* Bi2Sb6SeSTe10 (Pm): PBE0 (remark: doubtful: it includes the strain energy of another functional's geometry) ΔH_mix relative to BiSb₃SeTe₅ (R3m) and BiSb₃STe₅ (R3m) 1.247 meV/atom